First-principles data

According to optB88-vdW//r2SCAN+rVV10, the reaction OH* + AcOH → OAc* + H2O (AcOH = acetic acid) on amorphous Ta2O5 with 4.7 OH per nm² (1.27 nm² cell) (remark: not checked against measurements; one patch of a glass that a learned potential made; the slab has a lower form) has a reaction energy (from the separated reactants to the adsorbed products) of -1.30 eV, a reaction energy (from the separated reactants to the separated products) of -0.06 eV, a reaction energy (from the separated reactants to the separated products, with the surface annealed) of -0.33 eV and a desorption energy of the gaseous product of 1.24 eV. According to rev-vdW-DF2, the reaction SiH2N(C(CH3)(NCH3))(CH3)* → SiHN(C(CH3)(NCH3))(CH3)* + H* on Ru(10-15) (remark: not checked against measurements) has a reaction energy (each species adsorbed separately) of -0.61 eV. At the optB88-vdW//rev-vdW-DF2 level, conversion of the ring species cyclo[C(CH2CH3)CH2CH2CH2CH2CH]* to cyclo[C(CH2CH3)CH2CH2CH2CHCH]* with release of H* onto Mo(111) (remark: not checked against measurements) shows a reaction energy (each species adsorbed separately) of -0.44 eV. According to r2SCAN+rVV10//rev-vdW-DF2, the reaction CH3C(CH)OH* → CH3C(CH)O* + H* on Si-terminated MnP-type RhSi(011) (axes b < a < c) (remark: not checked against measurements) has a reaction energy (each species adsorbed separately) of -0.97 eV.